First-principles data

Si(110) surface with all other sites capped by H, band of the antisymmetric Si-H stretch of SiH3 bonded to Si (2 modes per cell) at the reacting site before the step Si2H5* → SiH* + SiH4(g) (at two bonded surface atoms (Si-Si2H5 and Si-H)), 1.3 nm² cell
functional: r²SCAN+rVV10
remark: not checked against measurements; this method's intensities are noisy on Si and Ge, and weak ones by twofold or more
absolute IR intensity A per cell (E-field perpendicular to the surface): 33 km/mol